Calculated properties

Q: What does MS2 give for rhombohedral perovskite LaCoO₃ (+0.5% equibiaxial strain in (0001))?
A: The E(ε) − E(0) is 0.483 meV per atom and the average of the two in-plane principal stresses (tension taken as positive) is 1.796 GPa.